First-principles data

Ta/Cu(110) (fcc) with one Ta adatom per cell, 108 Å² surface supercell / r²SCAN (remark: not checked against measurements) / k∥-conserving fraction of electron reflection 0.37 / fraction of electrons undergoing interband reflection 0.00
reaction WH2Cl2(g) + e⁻ → WHCl2(g) + H⁻(g) / B2GP-PLYP-D3(BJ)//ωB97X-D3(BJ) (remark: not checked against measurements) / thermochemical threshold at 0 K 2.37 eV
β-Si3N4, N vacancy, N site at Wyckoff 6h, q = +1 / PBEsol (partly with r²SCAN force constants) + T-matrix (remark: not checked against measurements; the defect's scattering is probably a little low; a weak resonance can come from the cell's size; this method makes the pure crystal's conductivity far too high; a lower structure may have been missed; this charge state may not be the stable one) / resonance frequency for phonon scattering 3.4 THz
otherwise H-passivated 4H-SiC(000-1) surface with bilayer-high steps, reaction SiH2(g) + CH3* → CH2(SiH3)* (insertion in a surface bond) at a surface Si atom at a step's edge, neighbouring Si capped by H, 2.62 nm² simulation cell / transition-state theory on r²SCAN+rVV10 (remark: not checked against measurements; a structure isn't fully relaxed) / base-10 logarithm of the per-site rate (s⁻¹, per free site) of barrier crossing from the gas at 1 Torr and 1100 °C 1.1 / base-10 logarithm of the per-site rate (s⁻¹, per free site) of barrier crossing from the gas at 1 Torr and 1350 °C 1.5 / base-10 logarithm of the per-site rate (s⁻¹, per free site) of barrier crossing from the gas at 1 Torr and 1600 °C 1.7
gaseous TaCl4(NHMe), name: tetrachloro(methylamido)tantalum / ωB97X-D3(BJ) / length of the shortest bond between central Ta and ligand Cl 2.296 Å / longest Ta–Cl distance from the central atom to a ligand 2.334 Å / Ta–N interatomic distance 1.935 Å / minimum bond angle θ(Cl–Ta–Cl) 91 degrees / maximum Cl-Ta-Cl angle 177 degrees / smallest Cl–Ta–N valence angle 88 degrees
the aqueous cleavage of the Ge-Si bond of Ge(SiH3)(OH)2-SiH3 (a cluster model of SiGe) by F⁻, 4 further explicit waters, etchant at 1 mol/L, associative path / LC-ωPBE-D3(BJ)/SMD//B3LYP-D4 (remark: this method missed its lab check) / G_rel of the product complex (25 °C, reference: infinitely separated reactants) 6.4 kJ/mol
amorphous Al2O3 with 7.2 F per nm², Cl atom (bonded to Si, and to Al of the surface) of intact adsorbed SiH2Cl2, coverage 0.90 per nm² / PBEsol ΔSCF on r²SCAN+rVV10 geometries (remark: not checked against measurements; one small patch, and a learned potential made the glass; the surface is metastable, as it has a lower form) / Cl 2p3/2 core-level shift (CLS) from the line of Cl bound to Si in gas-phase SiH2Cl2 0.32 eV
the gas-phase reaction Hf(CH3O)3Cp + Si(NH2)4 → Hf(NHSi(NH2)3)(CH3O)3 + CpH, second reactant: a molecular model of an amino group; surface modeled: silicon nitride / r²SCAN-D4//ωB97X-D3(BJ) (remark: not checked against measurements; the new group bends back onto the metal, which a surface may not allow) / heat of reaction ΔH at 298 K 30.6 kJ/mol
gas-phase ligand exchange between BCl3 and Al(C2H5)3 to form BCl2CH2CH3 and Al(C2H5)2Cl / transition-state theory with Eckart tunneling on ωB97M-V//ωB97X-D3(BJ) (remark: not checked against measurements; overstated, as the saddle lies below the reactants) / log10 of the reaction efficiency k/k_coll at 100 °C in the high-pressure limit -5.8 / log10 of the reaction efficiency k/k_coll at 200 °C in the high-pressure limit -5.8 / log10 of the reaction efficiency k/k_coll at 300 °C in the high-pressure limit -5.8 / log10 of the reaction efficiency k/k_coll at 400 °C in the high-pressure limit -5.7
aqueous [Au(C2H8N2)(H2O)2]³⁺, square planar, singlet, ligand bound by 2 amine N; ligand, in any protonation state: ethylenediamine / ωB97M-V/SMD//B3LYP-D4 with no outer waters / IAO charge on Au 1.45 e / intrinsic atomic orbital charge on the ethylenediamine ligand 1.02 e / mean IAO partial charge on the H₂O ligands 0.26 e / IAO partial charge of the most positively charged hydrogen atom 0.472 e
an O vacancy with added H near the interface of amorphous SiO2 on amorphous InGaZnO4 (model 2), 6.4 Å into the amorphous InGaZnO4 from interface 2 / TASK (remark: one site in one model; the glass itself may hold the carrier; the passivant doesn't stay bonded at the defect; includes a wider rearrangement of the stack; the same calculation in HSE06 missed its lab check) / E(+3/+1) − E_V, with E_V of amorphous InGaZnO4 2.17 eV
near-interface Si dangling bond with two O and one Si back-bonds at SiO2 on Si(001) (model 2), 0.9 Å into the amorphous SiO2 from interface 1, total charge 0, reaction: Si-H + H′2 → Si-H′ + HH′ / r²SCAN (remark: one path at one site in one model; the same calculation in HSE06 missed its lab check) / energy of the reaction's starting structure, taking the isolated uncharged passivated site plus H2 in vacuum as zero 0.08 eV / transition-state energy relative to the isolated neutral passivated site and gas-phase H2 2.32 eV / ΔE of the final state (reference: passivated site alone at q = 0 and free H2) -0.03 eV
CHOH(ads) on Cl-precovered Mo(110) with an Cl areal density of 5.3 × 10^14 cm⁻², in-plane cell area 1.12 nm² / r²SCAN+rVV10//rev-vdW-DF2 (remark: the same calculation in rev-vdW-DF2 missed its lab check on clean surfaces; an adsorbed state may be short-lived) / ΔΔE_ads vs. clean surface (positive = weaker binding) 0.45 eV
aqueous complexation of the [Cu(C2H3O2)(H2O)5]⁺ cation by the C2H3O2⁻ anion to produce [Cu(C2H3O2)2(H2O)3] + 2 H2O, ligand, in any protonation state: acetate / ωB97M-V/C-PCM//B3LYP-D4 with no outer waters (remark: the same calculation in ωB97M-V/SMD missed its lab check) / lg K for complex formation at 25 °C 11.4
gas-phase reaction HF + Si(OCH3)(OSiH3)3 → CH3OH + SiF(OSiH3)3, second reactant: a molecular model of a methoxy group; surface modeled: silica / transition-state theory with Eckart tunneling on PBE0-D3(BJ)//ωB97X-D3(BJ) (remark: not checked against measurements) / log₁₀ of the second-order rate constant (cm³ molecule⁻¹ s⁻¹) in the infinite-pressure limit at 100 °C -22.6 / log₁₀ of the second-order rate constant (cm³ molecule⁻¹ s⁻¹) in the infinite-pressure limit at 200 °C -20.8 / log₁₀ of the second-order rate constant (cm³ molecule⁻¹ s⁻¹) in the infinite-pressure limit at 300 °C -19.7 / log₁₀ of the second-order rate constant (cm³ molecule⁻¹ s⁻¹) in the infinite-pressure limit at 400 °C -18.8
the aqueous cleavage of the Ge-Ge bond of GeF3-GeH3 (a cluster model of germanium) by F⁻, 3 further explicit waters, etchant at 1 mol/L, associative path / LC-ωPBE-D3(BJ)/SMD//B3LYP-D4 (remark: this method missed its lab check; ωB97M-V's barriers for Ge and SiGe are far above those from measured etch rates) / Δ‡G at 25 °C (greatest increase from the reactants or any preceding local minimum) 154.1 kJ/mol / log10 k (Eyring, per bond, k in s⁻¹, 25 °C, 1 M etchant) -14.2